[LDA] monoclinic IrCdRbBr4Cl2 [C2], +2.4% biaxial strain in the (100) plane: calculated minimum vertical band gap = 1.748 eV
[GW (G0W0@PBE)] cubic RuCa2H6 [Fm-3m], on the lattice of Sr2RuH6: calculated minimum vertical band gap = 3.684 eV
[HSE06] RbBeCl3 [Cmc21], +2.4% uniaxial strain along [001], other dimensions held: calculated minimum vertical band gap = 6.737 eV
[HSE06] rhombohedral SnPb3S4 [R-3m]: calculated minimum vertical band gap = 0.536 eV
[LC-ωPBE] tetragonal MgCaS2 [P4/mmm], +3.6% biaxial strain in the (001) plane: calculated minimum vertical band gap = 7.951 eV
[HSE06+D3(BJ)] rhombohedral Zr3S5Se [R3]: calculated minimum vertical band gap = 1.961 eV
[HSE06] monoclinic YLaO4 [Cm], on the lattice of LuYO4: calculated minimum vertical band gap = 5.758 eV
[PBEsol] orthorhombic Cd2Mg2SeTe3 [Fmm2]: calculated minimum vertical band gap = 1.344 eV